{"compound": "rearranged form of amorphous HfO2 with F, then modified (O replaced by 2 F: 3.3 per nm²)", "system": "recoil ejection of HfF5 from the surface, one trajectory at a recoil energy of 15.99 eV, collective outward-normal kick to HfF₅ including bridging ligands, 1 Hf-O, 1 Hf-F and 4 F-Hf surface bonds, Hf 2.21 Å below the highest atom, 1.19 nm² cell, 0 K", "method": "r2SCAN molecular dynamics", "remark": "may be off, as the trajectory didn't conserve energy well; a learned potential made the glass", "change in HfF₅ height from 0 to 141.78 fs [Å]": 3.52, "change in HfF₅ height from 0 to 167.52 fs [Å]": 4.03, "change in HfF₅ height from 0 to 194.36 fs [Å]": 4.54, "change in HfF₅ height from 0 to 221.36 fs [Å]": 5.05, "change in HfF₅ height from 0 to 248.36 fs [Å]": 5.55, "change in HfF₅ height from 0 to 274.94 fs [Å]": 6.03}